Q: What does SevenNet-l3i5 (machine-learned potential) give for a neutral Nb vacancy in NbSiSe [P4/nmm] (48-atom cell, from the pure elements) (remark: doubtful: it includes the strain energy of another functional's geometry)?
A: The formation energy is 2.32 eV.

Task: estimate the N12 result for a neutral missing palladium atom (site 2 of 4) in Fe3Co2Pd4Ni3 [Pmm2] (48-atom supercell, referenced to the pure elements) (remark: doubtful: it includes the strain energy of another functional's geometry).
Answer: formation energy 2.32 eV

Q: What does DFT (LDA) give for a neutral S interstitial in Mo2S3Te [P2/m] (24-atom cell, from the pure elements) (remark: doubtful: it includes the strain energy of another functional's geometry)?
A: The formation energy is 0.42 eV.

Task: estimate the DFT (r2SCAN) result for a neutral missing tungsten atom (14-fold site) in W8Cr [I4/mmm] (27-atom cell, W-rich growth conditions) (remark: doubtful).
Answer: formation energy 3.75 eV

Task: estimate the DFT (r2SCAN) result for a neutral vanadium-on-tungsten antisite defect in VW [Fd-3m] (32-atom cell, V-rich growth conditions).
Answer: formation energy 0.05 eV

Task: estimate the DFT (r2SCAN) result for a neutral aluminum-on-gallium antisite defect in In2GaAl2N5 [I-4m2] (50-atom supercell, referenced to the pure elements).
Answer: formation energy -1.82 eV

Task: estimate the DFT (r2SCAN) result for a neutral B interstitial in Mg3BN3 [P63/m] (28-atom cell, from the pure elements).
Answer: formation energy 4.13 eV

Task: estimate the DFT-PBEsol result for a neutral platinum self-interstitial in BaIrPtO6 [P312] (27-atom supercell, referenced to the pure elements).
Answer: formation energy 0.44 eV

Q: What does r2SCAN+SOC give for a neutral missing indium atom in rock-salt indium arsenide (32-atom cell, As-rich growth conditions) (remark: doubtful)?
A: The formation energy is 1.35 eV.

Task: estimate the PET-OMat-S (machine-learned potential) result for a neutral Fe vacancy in FePt2Ni5 [Cmmm] (32-atom cell, from the pure elements).
Answer: formation energy 1.73 eV

Task: estimate the hybrid DFT (HSE06) result for a neutral missing lanthanum atom in BaLaBi [I4/mmm] (30-atom supercell, referenced to the pure elements) (remark: doubtful: it includes the strain energy of another functional's geometry).
Answer: formation energy 0.66 eV

Task: estimate the r2SCAN+D3(BJ)-ATM result for a neutral As-on-P antisite (next to 3 Al and 1 In) in In5Al3P3As5 [Pm] (32-atom cell, from the pure elements).
Answer: formation energy 0.06 eV

Q: What does MS2 give for a neutral germanium-on-silicon antisite defect (site 1 of 5) in Ge7Si5 [Pm] (24-atom cell, Ge-rich growth conditions) (remark: doubtful: it includes the strain energy of another functional's geometry)?
A: The formation energy is 0.01 eV.

Task: estimate the MACE-MPA-0 (machine-learned potential) result for a neutral missing phosphorus atom (3-fold site) in CrNiP [P-62m] (27-atom supercell, referenced to the pure elements).
Answer: formation energy 2.89 eV

Q: What does DFT-PBEsol give for neutral interstitial carbon in K3HfTa2O9 [P-3m1] (45-atom supercell, referenced to the pure elements)?
A: The formation energy is -0.33 eV.

Q: What does optB88-vdW give for a neutral missing oxygen atom (site 2 of 3) in BaSrSiO4 [P21/m] (56-atom supercell, referenced to the pure elements) (remark: doubtful: it includes the strain energy of another functional's geometry)?
A: The formation energy is 6.17 eV.

Task: estimate the DFT-PBEsol result for a neutral Au vacancy in BaAgAuS2 [C2/m] (30-atom cell, from the pure elements).
Answer: formation energy 0.82 eV

Q: What does hybrid DFT (HSE06) give for a neutral missing aluminum atom in Rh3Zn2Al [Cmmm] (36-atom supercell, referenced to the pure elements) (remark: doubtful: it includes the strain energy of another functional's geometry)?
A: The formation energy is 5.32 eV.

Q: What does rev-vdW-DF2 give for a neutral Hf vacancy (site 1 of 2) in Hf2SnS4Se2 [Cm] (27-atom cell, from the pure elements)?
A: The formation energy is 7.24 eV.

Q: What does N12 give for a neutral missing copper atom (13-fold site) in Hf5Cu3 [P4/mmm] (32-atom cell, Hf-rich growth conditions) (remark: doubtful: it includes the strain energy of another functional's geometry)?
A: The formation energy is 1.08 eV.

Task: estimate the BEEF-vdW result for a neutral scandium-on-indium antisite defect in ScCo2In [P4/mmm] (32-atom supercell, referenced to the pure elements) (remark: doubtful: it includes the strain energy of another functional's geometry).
Answer: formation energy -0.62 eV

Task: estimate the hybrid DFT (HSE06) result for a neutral Ga-on-In antisite in InGa3P3Sb [Pm] (32-atom cell, from the pure elements) (remark: doubtful: it includes the strain energy of another functional's geometry).
Answer: formation energy -0.46 eV

Q: What does DFT-PBEsol give for a neutral tin-on-germanium antisite defect (site 1 of 2) in ordered Sn0.375Ge0.25Si0.375 [Pmm2] (32-atom supercell, referenced to the pure elements)?
A: The formation energy is 0.06 eV.

Q: What does SevenNet-l3i5 (machine-learned potential) give for a neutral magnesium-on-nickel antisite defect in SrMg11Ni [C2/m] (52-atom supercell, referenced to the pure elements)?
A: The formation energy is 0.23 eV.

Q: What does DFT (LDA) give for a neutral selenium self-interstitial in Cr2GaSe4 [Fd-3m] (28-atom supercell, referenced to the pure elements) (remark: doubtful: it includes the strain energy of another functional's geometry)?
A: The formation energy is 1.81 eV.

Q: What does MACE-MPA-0+D3(BJ) (machine-learned potential) give for a neutral O vacancy in Mg3ZnO4 [P-43m] (32-atom cell, from the pure elements)?
A: The formation energy is 6.11 eV.

Task: estimate the hybrid DFT (HSE06) result for a neutral gallium-on-magnesium antisite defect in Mg3Ru2Ga3 [P-62m] (24-atom supercell, referenced to the pure elements) (remark: doubtful: it includes the strain energy of another functional's geometry).
Answer: formation energy -0.08 eV

Q: What does N12 give for a neutral Ga vacancy (site 1 of 2) in InGa2Al4P7 [Imm2] (28-atom cell, from the pure elements) (remark: doubtful: it includes the strain energy of another functional's geometry)?
A: The formation energy is 3.66 eV.

Q: What does hybrid DFT (HSE06) give for a neutral gallium-on-tin antisite defect in Ti6GaSn2 [P31m] (27-atom supercell, referenced to the pure elements) (remark: doubtful: it includes the strain energy of another functional's geometry)?
A: The formation energy is 0.09 eV.

Task: estimate the DFT-PBEsol result for a neutral missing antimony atom in ScAg2Sb [P4/mmm] (32-atom supercell, referenced to the pure elements).
Answer: formation energy 2.56 eV

Task: estimate the DFT (r2SCAN) result for a neutral Ti vacancy (site 4 of 4) in Ti4WAl2C3 [R3m] (40-atom cell, from the pure elements).
Answer: formation energy 5.41 eV

Q: What does DFT-PBEsol give for a neutral missing tin atom (next to 4 Se) in ZrSnSe2S2 [P-4] (24-atom supercell, referenced to the pure elements)?
A: The formation energy is 1.70 eV.